First-principles data

## ReIr [P-6m2, No. 187], face: (0 0 1), rich: Ir
r2SCAN results
surface energy of the lowest termination of (001) at the Ir-rich limit: 2.05 J/m²
work function of the lowest termination of (001) at the Ir-rich limit: 5.04 eV